When the band of the O-H stretch of weakly hydrogen-bonded OH bonded to Si (the higher in wavenumber of 2 such; one mode per cell) at the reacting site before the step O-SiMe3* + Sn(NMe2)4 → O-Sn(NMe2)3* + SiMe3(NMe2) (earlier: SiMe3(NMe2) binds at O-H and loses NMe2 as HNMe2) on Q³ α-cristobalite SiO2(101) surface (4.9 SiOH nm⁻²) (supercell cross-section 1.6 nm²) is calculated with r2SCAN+rVV10, the mean bond distance of the stretching bonds is 0.964 Å, the longitudinal Cartesian force constant between the bonded atoms is 48.9 eV/Å² and the hydrogen-bonding distance r(H···O) is 2.42 Å.
We ran DFT-PBEsol on the band of the symmetric C-H stretch of CH3 bonded to Si (one mode per cell) at the reacting site after the step SiMe3(NMe2) → SiMe3* + NMe2* on pristine β-Si3N4(0001) (supercell cross-section 1.5 nm²) (remark: the product may have lower forms) and found that its mean bond distance of the stretching bonds is 1.104 Å.
We ran DFT-PBEsol on the band of the O-H stretch of OH bonded to Ga (the lower in wavenumber of 2 such; one mode per cell) at the reacting site after the step O-GaMe2* + H2O → O-GaMe(OH)* + CH4 (earlier: GaMe3 binds at O-H and loses Me as CH4) on amorphous InGaZnO4 with 6.9 OH/nm² (supercell cross-section 1.2 nm²) (remark: one small patch, and a learned potential made the glass; the product may have lower forms) and found that its mean bond distance of the stretching bonds is 0.978 Å.
When the band of the O-H stretch of OH bonded to two Hf (one mode per cell) at the reacting site before the step O-MoF5* + H2O → O-MoF4(OH)* + HF (earlier: MoF6 binds at O-H and loses F as HF) on hydroxylated monoclinic HfO2(-111) with terminal and bridging OH densities of 2.3 and 2.3 nm⁻² respectively (supercell cross-section 1.3 nm²) is calculated with r2SCAN+rVV10 (remark: other bonds also changed, which the equation doesn't show), the mean bond distance of the stretching bonds is 0.960 Å and the longitudinal Cartesian force constant between the bonded atoms is 50.4 eV/Å².
We ran DFT-PBEsol on the band of the symmetric Ge-H stretch of GeH2 bonded to two Ge (one mode per cell) at the reacting site after the step Ge2H6(g) → Ge2H5* + H* (at the two atoms of one dimer (bare Si and bare Ge)) on bare silicon (001) surface with a 2×1 reconstruction (supercell cross-section 2.4 nm²) (remark: the product may have lower forms) and found that its mean bond distance of the stretching bonds is 1.541 Å.